Formula & System & Theory & Remark & Result \\
\hline
a free-standing (110) film of 6 cation layers cut from tetragonal (P42/nmc) ZrO2 & indexed on a 3.6 × 3.6 × 5.2 Å cell, with 1 × (O replaced by 2 Cl) on each face per 26 Å² cell & HSE06 on r2SCAN+rVV10 geometries & not checked against measurements; it may have no barrier to the lower form; only metastable; the k-mesh can miss a band edge & IP (surface with the higher vacuum level) 8.35 eV; depth of the valence band maximum below the lower of the two surface vacuum levels 8.33 eV; E$_{EA}$ on the high-vacuum-level side of the film 4.07 eV; E$_{EA}$ on the low-vacuum-level side of the slab 4.05 eV; calculated E$_{gap}$ (counting any surface states) 4.28 eV \\
removal of one neutral fluorine atom from CHF$_{2}$CF$_{2}$⁺ in vacuum to leave C$_{2}$HF$_{3}$⁺ & parent molecule: 1,1,2,2-tetrafluoroethyl radical & ωB97M-V//ωB97X-D3(BJ) & not checked against measurements & ΔE of dissociation at 0 K 3.57 eV \\
a-Ga$_{2}$O$_{3}$:O_i & at a site where it rests at charge 0 as a peroxide ion, with O bonded to Ga at 1.88 Å, Ga at 2.08 Å, and O bonded to Ga at 1.88 Å, Ga at 2.01 Å, Fermi level at the conduction band minimum, against ½O2 & DD-PBE0 & a learned potential made the glass; not checked against measurements, and a related check on crystals missed; one site in one model & E^f (q = 0) 1.15 eV; E^f (q = -2) -3.77 eV \\
hydroxylated α-cristobalite SiO$_{2}$(101) (single silanols, 4.9 OH/nm²) & surface O atom (bonded to Si, and to Hf of the adsorbate; 0.4 Å below the adsorbate-free surface's top heavy atom) beside the adsorbed product of the step O-Hf(OiPr)3* + H2O → O-Hf(OH)(OiPr)2* + iPrOH (earlier: Hf(OiPr)4 monomer binds at O-H and loses OiPr as iPrOH), coverage 0.61 per nm² & r2SCAN+rVV10 & the product may have lower forms & oxygen–silicon bond length 1.60 Å; d(O–Hf_ads) 1.94 Å \\
SiO2 on Si0.5Ge0.5(001) strained to Si & Si dangling bond (backed by two Si and one Ge, a centre of the Pb family) near the interface, 0.9 Å into the Si0.5Ge0.5 from interface 1, Fermi level at the VBM of Si0.5Ge0.5, against H2 molecules & HISS & one site in one model; not checked against measurements & E$_{f}$ from the H-passivated site, q = +1 1.57 eV; E$_{f}$ from the H-passivated site, q = 0 1.23 eV; E$_{f}$ from the H-passivated site, q = -1 1.85 eV \\
gas-phase reaction [AlCl2(OEt)]2 → 2 AlCl2(OEt) & - & CCSD(T)//PBE0-D3(BJ) & not checked against measurements & ΔH$_{diss}$(298 K) 299.1 kJ/mol \\
amorphous InGaZnO_x (In/Ga/Zn molar ratio 2/1/2) & Zn atom (bonded to 4 O; 3.78 Å from the defect) at an O vacancy holding two H (charge +2; as one H on metal and a hydroxyl; the missing O was bonded to 1 In, 1 Ga and 2 Zn; nearest metals Zn at 1.8 Å, Zn at 2.0 Å, Ga at 2.2 Å, In at 2.9 Å and Zn at 3.3 Å) & HSE06 on r2SCAN geometries & such values missed their lab check; a learned potential made the glass & C_Q(⁶⁷Zn) 16.9 MHz \\
gaseous SiHCl2 & name: dichlorosilyl radical & r2SCAN-D4//ωB97X-D3(BJ) & this method's mean absolute error is over its lab check's limit & adiabatic electron affinity 2.13 eV \\
amorphous GaZnO_x (Ga/Zn = 1/2) & Ga atom (bonded to 4 O; 2.05 Å from the defect) at an O vacancy (charge +2; the missing O was bonded to 2 Ga and 2 Zn; nearest metals Ga at 2.1 Å, Zn at 2.4 Å, Zn at 2.8 Å, Ga at 3.0 Å and Zn at 3.4 Å) & r²SCAN & not checked against measurements; a learned potential made the glass; includes a lasting rearrangement of the glass; without the cell's charged background, about 0.2 eV higher per unit of positive charge; with the core hole its sign may differ & initial-state chemical shift of the Ga 1s binding energy from its mean in the defect-free film 0.70 eV; Ga 1s binding energy shift in the initial-state approximation, relative to the same atom without the defect 0.11 eV \\
acetic acid adsorbed on bare amorphous InGaZnO4 & coverage 0.86 per nm², reacted: split into C2H3O2 (on In and Zn) and H (on O), 1 O-H bond opened & HSE06-D3//r2SCAN+rVV10 & not checked against measurements; one small patch, and a learned potential made the glass; other products may be lower & energy of reactive adsorption from the gas phase, negative for exothermic adsorption -2.27 eV \\
interstitial Cr inside the layer in free-standing monolayer 2H-MoTe2 & - & HSE & the defect holds the carrier little better than the perfect sheet does; such values missed their lab check & transition level ε(-1/-2) measured from the VBM 1.78 eV; transition level ε(-1/-2) measured down from the CBM -0.21 eV; defect level ε(-1/-2) with respect to the vacuum level -3.43 eV \\
wurtzite AlN with Li on 2.08% of the cation sites and Hf on 4.17% of the cation sites & stress-free, one quasi-random Al45Hf2LiN48 cell & GGA-PBEsol & the same calculation in HSE06 missed its lab check & calculated E$_{gap}$ (counting any defect levels) 3.19 eV \\
clean tungsten (110) surface & reaction SiH2(NEt2)2 → SiH(NEt2)2* + H* (SiH2(NEt2)2 = bis(diethylamino)silane) at a full inhibitor layer of aniline (bound by aniline → C6H6N* + ½ H2; 2.0 per nm²), 1.48 nm² cell, gas at 10 Pa & transition-state theory on r2SCAN+rVV10 & not checked against measurements; from a constrained structure, not a true saddle; with estimated vibrations & log10 k$_{r}$ (reverse reaction, k$_{r}$ in s⁻¹) at 250 °C 10.4; log10 of the reactive uptake coefficient at 250 °C 0.0 \\
wurtzite GaN co-doped with Sr (4.17% of cation sites) and Ti (4.17% of cation sites) & stress-free, one quasi-random Ga44Sr2Ti2N48 cell & r2SCAN+rVV10 & - & average Born effective charge of N perpendicular to the c axis -2.68 e; mean Z*$_{∥}$(N), parallel to c -2.83 e \\
gas-phase dissociation Rh(hfac)⁻ → Rh⁻ + hfac & hfac: hexafluoroacetylacetonato & ωB97M-V//ωB97X-D3(BJ) & not checked against measurements; spin-contaminated; an atom's spin-orbit lowering may be too small & ΔE of dissociation at 0 K 4.39 eV \\
elemental silicon & Sb–N complex (Sb$_{\mathrm{Si}}$–N$_{\mathrm{i}}$), net spin 1 μB at charge +1 and 0 μB at charge 0 & HISS & other motions may carry the capture; such barriers missed their lab check, and real ones can be far lower & nonradiative electron capture barrier in the Marcus approximation, charge state +1 before capture 0.04 eV \\
isolated Sc⁰–In⁰ atom pair & lowest electronic state found, spin-unrestricted & scalar-relativistic r2SCAN & - & spin-squared expectation value ⟨S²⟩ at 0.3 Å 0.00; spin-squared expectation value ⟨S²⟩ at 0.35 Å 2.00; spin-squared expectation value ⟨S²⟩ at 0.4 Å 2.01; spin-squared expectation value ⟨S²⟩ at 0.45 Å 2.01; spin-squared expectation value ⟨S²⟩ at 0.5 Å 2.01; spin-squared expectation value ⟨S²⟩ at 0.6 Å 6.01 \\
reaction Ti(CH3)2(Cp)* → Ti(CH3)2* + (Cp)* on Si-terminated C49-TiSi2(021) (axes a < c < b) & - & harmonic transition-state theory on r2SCAN+rVV10//rev-vdW-DF2 & the same calculation in rev-vdW-DF2 missed its lab check on barriers; a bond is so stretched that an adsorbate may be little more than its pieces & common logarithm of the rate constant of the back reaction in s⁻¹ per site, at 300 °C and unit coverages 2.6 \\
the reaction Ti(C2H5)I3* + H* → TiI3* + C2H6* on Al-terminated Al3Ti(110) & - & RPBE//rev-vdW-DF2 & this method puts whole depositions too far uphill & reaction energy relative to isolated adsorbed species, without coadsorbate interactions -1.02 eV \\
O_i in a-In-Zn-O (In:Zn = 2:1) & at a site where it rests at charge 0 as a peroxide ion, with O bonded to In at 2.17 Å, In at 2.18 Å, and O bonded to In at 2.14 Å, In at 2.26 Å & HISS & a learned potential made the glass; not checked against measurements, and a related check on crystals missed; one site in one model & transition level ε(0/-2) measured down from the CBM 1.06 eV; transition level ε(0/-2) measured from the VBM 1.81 eV \\
Y-O bond-breaking step in wet etching of Y$_{2}$O$_{3}$ (modeled by the Y(OH)$_{2}$(H$_{2}$O)-OY(OH)$_{2}$(H$_{2}$O) cluster) by liquid water & 3 further explicit waters, in pure water, hydrolysis & ωB97M-V/SMD//B3LYP-D4 & this method missed its lab check; the change with temperature is unreliable; rough, as its top isn't a saddle; the metal has fewer neighbors than in many solids, so may react far more easily than its film; the metal may hold too few waters; ωB97M-V's barriers on metals are below measured ones; forms with a further bridge, which can be much lower, were left out & overall free-energy barrier ΔG‡ (80 °C, largest climb from the reactants or any earlier minimum) 39.1 kJ/mol; base-10 logarithm of the per-bond Eyring rate (s⁻¹) in neat water at 80 °C 7.1; overall free-energy barrier ΔG‡ (160 °C, largest climb from the reactants or any earlier minimum) 39.7 kJ/mol; base-10 logarithm of the per-bond Eyring rate (s⁻¹) in neat water at 160 °C 8.2 \\
thermal ALD of RuSi on Ru/Si-terminated CsCl-type RuSi(110) from Ru(acac)2(CO)2, then SiCl4, then H2 & doses: 10 Pa for 2 s then 100 Pa for 10 s then 100 Pa for 10 s, with 5 s purges, acac: acetylacetonate & a mean-field microkinetic model on RPBE//rev-vdW-DF2 (worse than guessing on published processes) & this model missed its lab check; the model has no sink for the precursor's carbon, so any that stays limits growth; some by-products' volatility is assumed; saturation is unsure, as dense layers rebuild the surface; no growth of RuSi; that may be false, as this functional puts deposition too far uphill & net Ru gain per ALD cycle at a substrate temperature of 400 °C 0.00 atoms/nm²; net Si gain per ALD cycle at a substrate temperature of 400 °C 0.00 atoms/nm² \\
gas-phase abstraction TiCpCl3 + SiH3 → TiCpCl2 + SiH3Cl & - & transition-state theory with Eckart tunneling on r2SCAN-D4//ωB97X-D3(BJ) & not checked against measurements; overstated, as the saddle lies below the reactants & common logarithm of the high-pressure limiting rate coefficient in cm³ molecule⁻¹ s⁻¹ at 100 °C -13.3; common logarithm of the high-pressure limiting rate coefficient in cm³ molecule⁻¹ s⁻¹ at 200 °C -13.4; common logarithm of the high-pressure limiting rate coefficient in cm³ molecule⁻¹ s⁻¹ at 300 °C -13.5; common logarithm of the high-pressure limiting rate coefficient in cm³ molecule⁻¹ s⁻¹ at 400 °C -13.6 \\
gaseous O2⁺ & doublet, cation of: oxygen & ωB97X-D3(BJ) & - & per-atom O Hirshfeld charge 0.50 e; Hirshfeld spin population per O atom 0.50 \\